Q: What does a mean-field microkinetic model on optB88-vdW//rev-vdW-DF2 (worse than guessing on published processes) give for the CpMo(CO)2(allyl)/HCOOH thermal ALD process for Mo on Mo(321) (doses: 10 Pa for 2 s then 100 Pa for 10 s, with 5 s purges) (remark: this model missed its lab check; every site acts as a step edge in the model; the precursor already loosens a ligand as it lands; the model has no sink for the precursor's carbon, so any that stays limits growth; saturation is unsure, as dense layers rebuild the surface; self-limited growth)?
A: The net Mo deposition per ALD cycle at 400 °C is 2.5 atoms/nm².